First-principles data

Task: estimate the r²SCAN+rVV10 result for CaBi₂Se₄ (R-3m).
Answer: net magnetic moment μ 0.00 Bohr magnetons per atom

Task: estimate the r2SCAN meta-GGA result for gamma-LiFeO2 (I41/amd).
Answer: net magnetic moment μ 0.00 Bohr magnetons per atom